First-principles data

- Al2GaIn3Sb6 [Pmm2, no. 25]: PET-OMAD-S (machine-learned potential) bulk modulus B 45 GPa
- ordered Mg0.6Zn0.4O [R-3m, no. 166]: PET-OMAD-S (machine-learned potential) bulk modulus B 174 GPa
- Al2In2SnO8 [C2/m]: GGA-PBEsol bulk modulus B 145 GPa
- ordered Zr0.25Ti0.75Zn [P4mm, no. 99]: GGA-PBEsol bulk modulus B 112 GPa
- NiZnHf [I4mm, no. 107]: PET-OMat-S (machine-learned potential) bulk modulus B 129 GPa
- Hf2LiN3 [P-3m1, no. 164]: PET-OMat-S (machine-learned potential) bulk modulus B 133 GPa
- CdCa2I5Br [Cm, no. 8]: rVV10 bulk modulus B 17 GPa
- NbTa2CN2 [Cm, no. 8]: PET-MAD-S 1.6 (machine-learned potential) bulk modulus B 268 GPa
- Al2GaIn2N5 [R3m, no. 160]: GGA-PBEsol bulk modulus B 165 GPa
- WMoIrRu [Pmmm]: PET-OMat-S (machine-learned potential) bulk modulus B 304 GPa
- Ti3VO6 [R3]: PET-OMat-S (machine-learned potential) bulk modulus B 187 GPa
- GaAu2Zr [Fm-3m, no. 225]: PET-OMat-S (machine-learned potential) bulk modulus B 125 GPa
- Ru3W [P4/mmm, no. 123]: PET-MAD-S 1.6 (machine-learned potential) bulk modulus B 269 GPa
- CoV2 [I4/mcm, no. 140]: GGA-PBEsol bulk modulus B 225 GPa
- Ca3Mg2Al [P4/mmm]: GGA-PBEsol bulk modulus B 30 GPa
- Pt2NbSe3Te3 [P3m1, no. 156]: rVV10 bulk modulus B 45 GPa